Computed values

Task: estimate the r2SCAN-D4/SMD//B3LYP-D4 result for Si-Si bond cleavage in Si(SiH₃)(OH)F-SiH₃ (a cluster model of silicon) by HF in aqueous solution (3 additional explicit water molecules, 1 M etchant, associative pathway, not the lowest path found) (remark: this method missed its lab check).
Answer: overall free-energy barrier ΔG‡ (25 °C, largest climb from the reactants or any earlier minimum) 75.0 kJ mol⁻¹

Task: estimate the ωB97M-V/SMD//B3LYP-D4 result for aqueous-phase Si–H bond breaking induced by HF₂⁻ in the Si(GeH₃)(OH)₂–H cluster representing SiGe (plus 3 explicit H2O, etchant conc. 1 M, proceeding associatively) (remark: this method missed its lab check).
Answer: overall free-energy barrier ΔG‡ (25 °C, largest climb from the reactants or any earlier minimum) 54.2 kJ mol⁻¹, log10 of the pseudo-first-order Eyring rate constant per bond in s⁻¹ at 25 °C and 1 mol/L etchant 3.3 and log_10 of the per-bond second-order Eyring rate constant (M⁻¹ s⁻¹) at 25 °C in the dilute limit 3.3

Task: estimate the r2SCAN-D4/SMD//B3LYP-D4 result for Si–O bond cleavage in Si(OH)₂F-OH by HF with H₃O⁺ in aqueous solution (3 additional explicit water molecules, 1 M preassociated etchant, associative pathway) (remark: this method missed its lab check).
Answer: overall free-energy barrier ΔG‡ (25 °C, largest climb from the reactants or any earlier minimum) 43.7 kJ mol⁻¹ and log10 of the pseudo-first-order Eyring rate constant per bond in s⁻¹ at 25 °C and 1 mol/L preassociated etchant 5.1

Task: estimate the ωB97M-V/SMD//B3LYP-D4 result for the aqueous oxidation of the Si-C bond of Si(OH)3-CH2SiH3 (a cluster model of SiC or SiCO) by H2O2 with F⁻ (stepwise oxidation by 1 molar preassociated etchant with 3 added explicit waters) (remark: this method missed its lab check).
Answer: overall free-energy barrier ΔG‡ (25 °C, largest climb from the reactants or any earlier minimum) 156.6 kJ mol⁻¹ and log10 of the pseudo-first-order Eyring rate constant per bond in s⁻¹ at 25 °C and 1 mol/L preassociated etchant -14.6

Task: estimate the ωB97M-V/SMD//B3LYP-D4 result for the aqueous cleavage of the Si-O bond of Si(OH)3-OH by two HF (3 further explicit waters, etchant at 1 mol/L, its parts already together, associative path) (remark: this method missed its lab check).
Answer: overall free-energy barrier ΔG‡ (25 °C, largest climb from the reactants or any earlier minimum) 55.6 kJ mol⁻¹ and log10 of the pseudo-first-order Eyring rate constant per bond in s⁻¹ at 25 °C and 1 mol/L preassociated etchant 3.1

Q: What does r2SCAN-D4/SMD//B3LYP-D4 give for the Si(NHSiH₃)(OSiH₃)(OH)-NHSiH₃ + F⁻ reaction in water (Si–N cleavage, silicon oxynitride cluster model) (plus 3 explicit H2O, etchant conc. 1 M, proceeding associatively) (remark: this method missed its lab check; ωB97M-V's Si-N barriers are far below those from measured etch rates)?
A: The overall free-energy barrier ΔG‡ (25 °C, largest climb from the reactants or any earlier minimum) is 50.8 kJ mol⁻¹ and the log10 of the pseudo-first-order Eyring rate constant per bond in s⁻¹ at 25 °C and 1 mol/L etchant is 3.9.

Q: What does ωB97M-V/C-PCM//B3LYP-D4 give for Sn-O bond breaking by HF(aq) in SnO₂ modeled as a Sn(OH)₃-OSn(OH)₃ cluster (2 extra explicit H2O, [etchant] = 1 M, incoming ligand coordinates to the metal first) (remark: this method missed its lab check; the metal has fewer neighbors than in many solids, so may react far more easily than its film; the metal may hold too few waters; ωB97M-V's barriers on metals are below measured ones; forms with a further bridge, which can be much lower, were left out)?
A: The overall free-energy barrier ΔG‡ (25 °C, largest climb from the reactants or any earlier minimum) is 47.5 kJ mol⁻¹ and the log10 of the pseudo-first-order Eyring rate constant per bond in s⁻¹ at 25 °C and 1 mol/L etchant is 4.5.

Q: What does PBE0-D3(BJ)/SMD//B3LYP-D4 give for the aqueous oxidation of the Ge-Sn bond of GeH2(OH)-SnH3 (a cluster model of GeSn) by HO2⁻ (3 further explicit waters, etchant at 1 mol/L, one-step oxidation) (remark: this method missed its lab check)?
A: The overall free-energy barrier ΔG‡ (25 °C, largest climb from the reactants or any earlier minimum) is 55.1 kJ mol⁻¹ and the log10 of the pseudo-first-order Eyring rate constant per bond in s⁻¹ at 25 °C and 1 mol/L etchant is 3.1.

Q: What does r2SCAN-D4/SMD//B3LYP-D4 give for the aqueous cleavage of the Si-O bond of Si(CH2SiH3)(OH)2-OSiH3 (a cluster model of a low-k film or a silane's monolayer) by water (neat H₂O, associative path, 3 added explicit H₂O) (remark: this method missed its lab check)?
A: The overall free-energy barrier ΔG‡ (25 °C, largest climb from the reactants or any earlier minimum) is 87.5 kJ mol⁻¹ and the log10 of the Eyring rate constant per bond (s⁻¹) in pure water at 25 °C is -2.5.

Task: estimate the ωB97M-V/C-PCM//B3LYP-D4 result for the aqueous-phase hydrolysis of the In-As linkage by water in the InCl₂(H₂O)-AsH₂ cluster representing InAs (pure-water hydrolysis, 3 explicit water molecules added) (remark: this method missed its lab check; the metal has fewer neighbors than in many solids, so may react far more easily than its film; the metal may hold too few waters; ωB97M-V's barriers on metals are below measured ones).
Answer: overall free-energy barrier ΔG‡ (25 °C, largest climb from the reactants or any earlier minimum) 99.7 kJ mol⁻¹ and log10 of the Eyring rate constant per bond (s⁻¹) in pure water at 25 °C -4.7

Q: What does LC-ωPBE-D3(BJ)/SMD//B3LYP-D4 give for Ge-H bond cleavage in Ge(GeH₃)₂(SiH₃)-H (a cluster model of SiGe) by F⁻ in aqueous solution (adduct-free direct pathway, 1 M etchant, 3 added explicit waters) (remark: this method missed its lab check; ωB97M-V's barriers for Ge and SiGe are far above those from measured etch rates)?
A: The overall free-energy barrier ΔG‡ (25 °C, largest climb from the reactants or any earlier minimum) is 182.0 kJ mol⁻¹ and the log10 of the pseudo-first-order Eyring rate constant per bond in s⁻¹ at 25 °C and 1 mol/L etchant is -19.1.

Q: What does PBE0-D3(BJ)/SMD//B3LYP-D4 give for the aqueous cleavage of the Hf-O bond of Hf(OH)3-OSi(OH)3 (a cluster model of a silicate of Hf) by water (pure-water hydrolysis, 3 explicit water molecules added) (remark: this method missed its lab check; the metal has fewer neighbors than in many solids, so may react far more easily than its film; the metal may hold too few waters; ωB97M-V's barriers on metals are below measured ones; forms with a further bridge, which can be much lower, were left out)?
A: The overall free-energy barrier ΔG‡ (25 °C, largest climb from the reactants or any earlier minimum) is 43.6 kJ mol⁻¹ and the log10 of the Eyring rate constant per bond (s⁻¹) in pure water at 25 °C is 5.2.